Formula & Symmetry & Functional & Result \\
\hline
Pt7ZnGe2 & I4/mmm & r2SCAN & maximum ρλ over the transport axes 17.0 ×10⁻¹⁶ Ω m² \\
ScFe4Sb12 & Im-3 & r2SCAN & elastic shear modulus 52.2 GPa; Young's modulus 127 GPa; Poisson's ratio (μ) 0.21; crystallographic density D_x 7.48 g/cm^3; bulk modulus (K) 74.1 GPa; universal anisotropic index 0.43 \\